Within r2SCAN-D4//ωB97X-D3(BJ), the gas-phase protolysis WH2Cp2 + CH3SH → WH(CH3S)Cp2 + H2 (remark: the same calculation in ωB97M-V missed its lab check on activation energies) is found to have an activation enthalpy at 298 K relative to the separated reactants on the singlet surface of 190.0 kJ/mol.

Within PW6B95-D3(BJ)//ωB97X-D3(BJ), the homogeneous gas-phase protolytic reaction between W(CH3)5F and HF producing W(CH3)4F2 and CH4 (remark: the same calculation in ωB97M-V missed its lab check on activation energies) is found to have an activation enthalpy at 298 K relative to the separated reactants on the singlet surface of 13.1 kJ/mol.

Within CCSD(T)//ωB97X-D3(BJ), the gas-phase ligand exchange TaH2F3 + SiH4 → TaH3F2 + SiH3F (remark: not checked against measurements; its basis overbinds saddles with such heavy atoms, so the barrier is probably too low) is found to have an activation enthalpy at 298 K relative to the separated reactants on the singlet surface of 54.1 kJ/mol.

Within PBE0-D3(BJ)//ωB97X-D3(BJ), the gas-phase protolysis WH(O)2Cl + H2 → WH2(O)2 + HCl (remark: the same calculation in ωB97M-V missed its lab check on activation energies; the saddle lies below the separated products) is found to have an activation enthalpy at 298 K relative to the separated reactants on the singlet surface of 120.6 kJ/mol.

the gas-phase silylation Sc(Me-amd)Cp2 + SiH4 → Sc(Me-amd)(SiH3)Cp + CpH (Me-amd: N,N'-dimethylacetamidinate) was studied in PBE0-D3(BJ)//ωB97X-D3(BJ) (remark: not checked against measurements; the saddle lies below the separated products), where its activation enthalpy at 298 K relative to the separated reactants on the singlet surface equals 157.4 kJ/mol.

the gas-phase protolysis SiH3N(CH3)2 + (CH3)2NNH2 → SiH2(N(CH3)2)(NHN(CH3)2) + H2 was studied in r2SCAN-D4//ωB97X-D3(BJ) (remark: the same calculation in ωB97M-V missed its lab check on activation energies), where its activation enthalpy at 298 K relative to the separated reactants on the singlet surface equals 123.2 kJ/mol.

Within r2SCAN-D4//ωB97X-D3(BJ), Nb(N(CH3)2)5(g) + H(g) → Nb(CH3NCH2)(N(CH3)2)4(g) + H2(g) (remark: the same calculation in ωB97M-V missed its lab check on activation energies) is found to have an activation enthalpy at 298 K relative to the separated reactants on the doublet surface of -22.7 kJ/mol.

Within ωB97M-V//ωB97X-D3(BJ), the homogeneous gas-phase protolytic reaction between WO(CH3O)2Cl2 and CH3OH producing WO(CH3O)3Cl and HCl (remark: this method missed its lab check on activation energies; the saddle lies below the separated products) is found to have an activation enthalpy at 298 K relative to the separated reactants on the singlet surface of -11.3 kJ/mol.